Simulation summary

crystal; space group; system; method; result; lab value
ZrSi₄C₅; I4̄; -; PET-MAD-S 1.6 (machine-learned potential); formation energy -0.20 eV/atom; -
ordered In₀.₅Ga₀.₅As; Aem2; -1.5% uniaxial deformation along [001]; PBE0; calculated band gap 1.44 eV; In0.5Ga0.5As (alloy, F-43m): band gap = 0.72 eV (polycrystal, 300 K, direct, n = 5e16 to 2.5e18 cm-3, photoconductivity)